Simulation summary

At the PBEsol on HSE06 geometries level, interstitial H (charge +1; 1.8 Å into the amorphous Si3N4 from the interface at the metal face (0001) of Al0.25Ga0.75N; nearest its centre are H at 0.0 Å, N at 1.0 Å and H at 1.6 Å) in a stack of slab of Al₀.₂₅Ga₀.₇₅N with Si₃N₄-covered polar faces (remark: atoms' shifts narrowly missed their lab check; one small model of the interface; includes a wider rearrangement of the stack; a bond of the stack has broken) shows an initial-state shift in the 1s binding energy of one nitrogen atom caused by the defect centered 1.0 Å away of -0.49 eV, an initial-state shift in the 1s binding energy of one nitrogen atom caused by the defect centered 1.9 Å away of -0.49 eV, an initial-state shift in the 2p binding energy of one silicon atom caused by the defect centered 2.3 Å away of -1.43 eV, an initial-state shift in the 2p binding energy of one silicon atom caused by the defect centered 2.4 Å away of 0.02 eV, an initial-state shift in the 2p binding energy of one gallium atom caused by the defect centered 2.6 Å away of 0.25 eV and an initial-state shift in the 2p binding energy of one silicon atom caused by the defect centered 2.8 Å away of 0.14 eV.
At the PBEsol on r2SCAN geometries level, a Ti vacancy (4.2 Å into the electrode from the electrode's outer plane; nearest its centre are N at 2.1 Å, N at 2.1 Å and N at 2.2 Å) in a stack of TiN(001)/HfO₂(010)/TiN(001) heterostructure with HfO₂ in the monoclinic phase (remark: atoms' shifts narrowly missed their lab check; one small model of the interface; the stack has a lower, rebuilt form) shows an initial-state ΔBE(N 1s) due to the defect (avg. of 2 atoms, 2.1 Å from defect center) of -0.46 eV, an initial-state ΔBE(N 1s) due to the defect (avg. of 4 atoms, 2.2 Å from defect center) of -0.50 eV, an initial-state ΔBE(Ti 2p) due to the defect (avg. of 2 atoms, 2.8 Å from defect center) of 0.04 eV, an initial-state contribution to the defect-induced Ti 2p binding-energy shift ΔE_B, averaged over 5 atoms 2.9 Å from the defect center (algebraically lower of 2 distinct shifts at that distance) of 0.05 eV, a mean defect-induced chemical shift of the titanium 2p binding energy (initial state, 3 atoms, higher-valued of 2 environments at 2.9 Å from the defect centre) of 0.08 eV and an initial-state shift in the 2p binding energy of one titanium atom caused by the defect centered 3.0 Å away of 0.03 eV.
At the PBEsol on HSE06 geometries level, an N vacancy (charge -1; 6.2 Å into the GaN from the interface at the N face (000-1) of GaN; nearest its centre are Ga at 1.8 Å, Ga at 1.8 Å and Ga at 1.8 Å) in a stack of pseudomorphic Al₀.₂₅Ga₀.₇₅N layer on a GaN(0001) substrate (remark: atoms' shifts narrowly missed their lab check; one small model of the interface; the alloy is an ordered stand-in) shows an initial-state ΔBE(N 1s) due to the defect (avg. of 4 atoms, 3.3 Å from defect center) of -0.47 eV and an initial-state shift in the 1s binding energy of one nitrogen atom caused by the defect centered 3.4 Å away of -0.61 eV.
According to PBEsol on HSE06 geometries, an N vacancy (charge 0; spin moment 1 μB; 4.3 Å into the amorphous Si3N4 from the interface; nearest its centre are Si at 1.6 Å, Si at 1.7 Å and Si at 2.0 Å) in a stack of (001)Si/Si₃N₄ structure (remark: atoms' shifts narrowly missed their lab check; one small model of the interface) has an initial-state shift in the 1s binding energy of one nitrogen atom caused by the defect centered 3.6 Å away of 0.07 eV, an initial-state shift in the 2p binding energy of one silicon atom caused by the defect centered 3.6 Å away of -0.08 eV and an initial-state shift in the 2p binding energy of one silicon atom caused by the defect centered 3.7 Å away of 0.03 eV.